First-principles data

At the HISS level, Va(Ga)-S(O) in β-Ga₂O₃ (C2/m) (on the Ga site with 4 O neighbours at a mean 1.84 Å and the O site with 3 Ga neighbours at a mean 1.87 Å, net spin 0 μB at charge +1 and 1 μB at charge 0) (remark: one charge is never the lowest (negative U); the same atoms are lower as another defect; a lower electronic state was found; it has rearranged away from the named sites; the host also self-traps holes; such values missed their lab check) shows a vertical emission energy if radiative (hole capture at charge 0) of 1.31 eV.
According to DD-r2SCAN, Nᵢ-Ti(Hf) in baddeleyite-type HfO₂ (net spin 0 μB at charge -1 and 1 μB at charge -2, in a metastable form at charge -1) (remark: one charge is never the lowest (negative U); the host also self-traps holes; such values missed their lab check) has a vertical emission energy if radiative (hole capture at charge -2) of 3.38 eV and a vertical photoionization energy (hole release from charge -1) of 5.34 eV.
At the DFT-r2SCAN level, Te(Si)-As(Si) in diamond cubic Si (Fd3̄m) (net spin 1 μB at charge +2 and 0 μB at charge +1) (remark: it has rearranged away from the named sites; the pair isn't bound at some charges; one charge would lose its carrier to a band; such energies were too low in their lab check) shows a vertical emission energy if radiative (electron capture at charge +2) of 0.65 eV and a vertical photoionization energy (hole release from charge +2) of 0.13 eV.